Al$_3$Pt$_2$ (P-3m1), +2.4% uniaxial strain parallel to [0001] by PET-OMat-S (machine-learned potential) → strain energy 5.816 meV/atom, uniaxial stress (tension positive) 4.632 GPa
Au$_6$PdTi (C2/m), uniaxial strain ∥ [100]: +2%, transverse dimensions constant by EAM (force field) → strain energy 3.857 meV/atom, uniaxial stress (tension positive) 3.526 GPa
NbK$_2$FrO$_4$ (I-42m), strained +4.5% in shear between [110] and [001] by PET-MAD-S 1.6 (machine-learned potential) → strain energy 1.060 meV/atom, shearing stress 0.409 GPa
C$_6$H$_8$N$_2$O$_2$ (P2$_1$/c), ε$_{biax}$ = -1% in the (010) plane by PET-OMAD-S+D3(BJ) (machine-learned potential) → strain energy 0.200 meV/atom, mean in-plane stress σ$_∥$ (positive = tensile) -0.377 GPa
PbCa$_2$Cl$_6$ (P-31m), ε$_{biax}$ = -0.75% in the (0001) plane by rev-vdW-DF2 → strain energy 0.581 meV/atom, mean in-plane stress σ$_∥$ (positive = tensile) -0.373 GPa
LaAgRb$_2$Cl$_6$ (Fm-3m), ε$_{biax}$ = +0.75% in the (110) plane by r2SCAN → strain energy 0.210 meV/atom, mean in-plane stress σ$_∥$ (positive = tensile) 0.198 GPa
Au$_3$AlO$_6$ (C2/m), -0.5% uniaxial strain parallel to [010] by PBEsol → strain energy 0.256 meV/atom, uniaxial stress (tension positive) -1.075 GPa
MoNb$_2$HfC$_4$ (C2/m), -0.75% uniaxial strain parallel to [001] by PET-MAD-S 1.6 (machine-learned potential) → strain energy 0.666 meV/atom, uniaxial stress (tension positive) -2.542 GPa
Cd6S2SeTe3 (P3m1), -2.4% biaxial strain in the (10-10) plane by r2SCAN → strain energy 8.237 meV/atom, mean in-plane stress σ$_∥$ (positive = tensile) -1.664 GPa
Ga3In4As4Sb3 (R3m), +2% biaxial strain in the (0001) plane by r2SCAN → strain energy 8.499 meV/atom, mean in-plane stress σ$_∥$ (positive = tensile) 2.300 GPa
Ni3Sn-type InNi$_3$, -1.6% uniaxial strain parallel to [0001] by HSE06 (remark: doubtful) → strain energy 1.600 meV/atom, uniaxial stress (tension positive) -2.935 GPa
CrPt4Ni3 (I4/mmm), -3.6% uniaxial strain along [001], other dimensions held by PET-OMat-S (machine-learned potential) → strain energy 15.86 meV/atom, uniaxial stress (tension positive) -10.52 GPa